Computed values

SiO$_{2}$ film on the Si(110) substrate, Si atom (bonded to 1 O at 1.88 Å and 3 Si at 2.34 to 2.37 Å; 2.5 Å from the defect's centre; 0.8 Å into the Si from the interface) at interstitial H (charge +1; 1.3 Å into the amorphous SiO2 from the interface) in a stack by HSE06 ΔSCF (remark: atoms' shifts narrowly missed their lab check; one small model of the interface; the frozen core made Si's shifts 12% too large in test molecules) => Si 2p core-level shift (CLS) referenced to the same atom in the defect-free cell 0.86 eV